DFT results

rev-vdW-DF2//r2SCAN+rVV10 gives the reaction Si-H* + MoOCl4 → Si-Cl* + MoHOCl3 on α-cristobalite SiO2(101) with a surface Si-H density of 4.9 nm⁻² (1.63 nm² supercell) (remark: r2SCAN+rVV10 missed its lab check on barriers) an activation barrier from the adsorbed state of 1.11 eV and a ΔE_TS (vs. separated reactants) of 0.69 eV.
HSE06-D3(BJ)//r2SCAN+rVV10 predicts that the reaction O-H* + Ru(tmm)(CO)3 → O-Ru(CO)3(tmm·H)* (Ru(tmm)(CO)3 = tricarbonyl(trimethylenemethane)ruthenium) on beta-Si3N4 (0001) with 6.0 OH and 6.0 NH groups per nm² (1.50 nm² supercell) (remark: r2SCAN+rVV10 missed its lab check on barriers; a lower path may exist; the slab has a lower form) has an activation barrier from the adsorbed state of 1.45 eV and a ΔE_TS (vs. separated reactants) of 0.82 eV.
r2SCAN+rVV10 predicts that the reaction Si4H10(g) → Si2H5* + Si2H5* (dissociative adsorption; the two halves go to facing atoms of two dimer rows) at whichever two nearby dimer atoms give the lowest path (bare Si and bare Si) on bare silicon (001) wafer surface, 2×1 reconstructed (2.36 nm² surface cell) (remark: this method missed its lab check on barriers; a lower path may exist; a state with two lone dangling bonds may have a lower, spin-polarized form) has an activation energy from the adsorbed state of 0.49 eV, a relative energy of the transition state (zero = separated reactants) of -0.49 eV, a reverse barrier of 2.07 eV and an overall activation energy, largest rise from any state to a later one of 0.49 eV.
rev-vdW-DF2//r2SCAN+rVV10 gives the reaction RuCpEt(CO)2 → C9H9O2Ru* + H* (by C-H scission; RuCpEt(CO)2 = dicarbonyl(cyclopentadienyl)(ethyl)ruthenium) on clean Ru(0001) (1.01 nm² supercell) (remark: r2SCAN+rVV10 missed its lab check on barriers; a lower path may exist) an activation barrier from the adsorbed state of 0.19 eV and a ΔE_TS (vs. separated reactants) of -2.52 eV.
rev-vdW-DF2//r2SCAN+rVV10 predicts that the reaction O-H* + AlCl3 → O-AlCl2* + HCl (first ligand exchange) on hydroxylated monoclinic HfO2(-111), with 2.3 terminal OH and 2.3 bridging OH per nm² (1.31 nm² supercell) (remark: r2SCAN+rVV10 missed its lab check on barriers; other bonds change too; the saddle covers only part of the step; the saddle may be that of another motion) has an activation barrier (from the start of the path) of 0.01 eV, a transition state energy E_TS referenced to the non-interacting reactants of -1.82 eV and a largest energy rise from any state to any later state along the reaction coordinate, including product desorption of 1.25 eV.
r2SCAN+rVV10 gives the reaction Si-O + HF → Si-F + H-O of one molecule with one Si-O bond in glassy Al2SiO5 (typical-bond average, N = 2) (remark: barely checked against measurements; a learned potential made the glass; probably about 0.2 eV too low, to judge by coupled cluster on molecules; the search is unsure in glasses with a metal; the molecule may have easier ways to react; includes the molecule's move from another atom, where it may react more easily) an activation energy relative to the molecule's lowest-energy state next to the bond of 1.36 eV.
rev-vdW-DF2//r2SCAN+rVV10 gives the reaction C5H13O2Si* + H* → C3H8 + C2H6O2Si* at a full inhibitor layer of trimethoxy(propyl)silane (bound by Si(nPr)(OMe)3 + H* → SiC5H13O2* + CH4O; 1.6 per nm²) on amorphous Ta2O5 with 4.7 OH per nm² (1.27 nm² cell) (remark: r2SCAN+rVV10 missed its lab check on layers' densities and losses; one patch of a glass that a learned potential made; the slab has a lower form) an E_a of 1.77 eV and a reaction energy to the separated products of 0.40 eV.
rev-vdW-DF2//r2SCAN+rVV10 predicts that the etch step *NbF4 + *F → NbF5(g) (the Nb is an adatom, and takes F from the terrace) on Nb(110) with 0.8 F per nm² on its terrace (1.23 nm² cell) (remark: not checked against measurements; a higher saddle may lie on the way; other bonds change too) has an E_a of 1.10 eV, an E_a,rev (from the adsorbed products) of 0.90 eV and a maximum energy climb along the path through desorption, from any state to a later one of 3.38 eV.
RPBE//r2SCAN+rVV10 predicts that the reaction Hf(MeCp)2Me(OMe) → C14H19HfO* + H* (by C-H scission; Hf(MeCp)2Me(OMe) = methoxo(methyl)bis(methylcyclopentadienyl)hafnium) on clean W(110) (1.13 nm² supercell) (remark: r2SCAN+rVV10 missed its lab check on barriers; crowded by its periodic images; the adsorbed molecule has a nearly broken bond) has an activation barrier from the adsorbed state of 0.18 eV.
r2SCAN+rVV10 gives the reaction NH2* + Hacac → acac* + NH3 (Hacac = acetylacetone (enol)) on (3 NH2 + 1 NH3) per 4 top Al atoms on AlN(0001) (1.00 nm² supercell) (remark: this method missed its lab check on barriers; from a constrained structure, not a true saddle; the polar slab has an unscreened field) an activation barrier from the adsorbed state of 3.81 eV and a ΔE_TS (vs. separated reactants) of 3.19 eV.
RPBE//r2SCAN+rVV10 predicts that the ligand transfer O* + SOCl2 → O-SOCl* + Cl*, which hands Cl to a top Cu atom (originally bonded to 1 O) on clean Cu2O(111) (1.24 nm² surface cell) (remark: not checked against measurements; a higher saddle may lie on the way; a lower path may exist; its electronic state is in doubt; the path was followed in a higher electronic state; the saddle covers only a later part of the step; the saddle may be that of another motion) has an activation energy from the initial state of 0.54 eV.
r2SCAN+rVV10 gives the reaction Ge2H6(g) + H* → GeH3* + GeH4(g) (exchange with a surface group; the molecule's Ge atom gives one of its own H atoms to the leaving group, and takes the surface's) at a surface Si atom on H-covered Si0.5Ge0.5(001)-2×1, coherently strained to Si (−2.0% in-plane strain) (2.36 nm² surface cell) (remark: not checked against measurements; a lower path may exist; one random arrangement of the alloy) an activation energy from the adsorbed state of 1.78 eV, a relative energy of the transition state (zero = separated reactants) of 1.42 eV, an activation energy of the reverse reaction starting from the adsorbed products of 1.73 eV and an overall barrier height, largest energy difference between any state and a later, higher one, counting desorption of 1.78 eV.